DFT results

At the DD-r2SCANH level, H4Hg2N2BrCl (Pmm2, no. 25) (ε_biax = -2.4% in the (001) plane) shows a theoretical minimum direct energy gap of 4.689 eV.
At the DFT-PBEsol level, Sn2HgZn2Te5 (R3m, no. 160) shows a theoretical energy band gap of 0.0 eV.
According to PET-MAD-S 1.6 (machine-learned potential), Sc2Ti2Ir3 (R-3m, no. 166) (remark: without LO-TO splitting) has a maximum zone-center phonon frequency (no LO-TO splitting) of 280 cm^-1.
At the DFT-r2SCAN level, Ba2HgMoO6 (I4/m) (remark: doubtful) shows a hole effective mass (harmonic mean over directions) of 0.717 m_0.
According to vdW-DF3-opt2, Cd3Hg2STe4 (R3m) has a theoretical energy band gap of 0.0 eV.
At the DFT-PBEsol level, CoNi12Ag3 (P4/mmm, no. 123) shows a formation energy from the elements of 0.2 eV atom⁻¹.
At the DFT-r2SCAN level, Lu2ScAuO6 (P-1) shows an atomic volume of 12 Å³ per atom.
At the DFT (LDA) level, SrAg2Se2 (C2/c, no. 15) shows an average electron effective mass of 0.15 m_0.
At the DFT-PBEsol level, TlCuO2 (P6_3/mmc, no. 194) shows a near-Fermi-level density of states (DOS, window half-width ≈ 0.2 eV) of 0.678 states/eV per atom.
According to DFT-HSE06, Ba2MgS2Br2 (I4/mmm, no. 139) (ε_biax = +2.4% in the (001) plane) has a theoretical minimum direct energy gap of 3.913 eV, an E(ε) − E(0) of 8.237 meV per atom and a mean biaxial stress (tension positive) of 1.841 GPa.
At the DFT-r2SCAN level, SrTa2As2O11 (Cm) (on the lattice of SrTa2V2O11) shows an average electron effective mass of 0.67 m_0.
At the TASK level, C4H5BrN2O (P-1, no. 2) (pressurized to 3 GPa) shows a hole effective mass (harmonic mean over directions) of 2.396 m_0.
At the LAK level, RbTiSe2 (C2/c, no. 15) (remark: doubtful: it includes the strain energy of another functional's geometry) shows a formation energy from the elements of -1.4 eV atom⁻¹.
According to PBEsol+D3(BJ), AgSbSe2 (P4mm, no. 99) has a near-Fermi-level density of states (DOS, window half-width ≈ 0.4 eV) of 0.285 states/eV per atom.
At the r2SCAN+rVV10 level, ZrHfSnS6 (P3m1) shows an atomic volume of 23 Å³ per atom.
According to HISS, L12 ScGa3 has a near-Fermi-level density of states (DOS, window half-width ≈ 0.4 eV) of 0.320 states/eV per atom.